DFT results

With HSE06, we obtain for the (Zn_Al–F_O) defect complex in alpha-Al2O3 (space group R-3c) (charge +1, spin 1/2, about C1 symmetry, nucleus: Al with 6 O at 1.85 to 1.95 Å, 1.95 Å from the atom with the most spin) a quadrupole coupling eQVzz/h of ²⁷Al of 4.73 MHz, a field-gradient asymmetry η of 0.67, a net spin on the atom (in its Voronoi cell) of -0.005 electrons, a net s spin on the atom (in its PAW sphere) of -0.002 electrons, a net p spin on the atom (in its PAW sphere) of -0.003 electrons and a net d spin on the atom (in its PAW sphere) of -0.001 electrons.
With DD-PBE0 on HSE06 geometries, we obtain for Si on Al's site next to interstitial N in wurtzite AlN (space group P63mc) (charge -1, spin 1/2, about C1 symmetry, nucleus: Al with 4 N at 1.89 to 1.91 Å, 2.69 Å from the atom with the most spin) (remark: this charge is never the stable one) a quadrupole coupling eQVzz/h of ²⁷Al of -1.46 MHz and a net spin on the atom (in its Voronoi cell) of 0.094 electrons.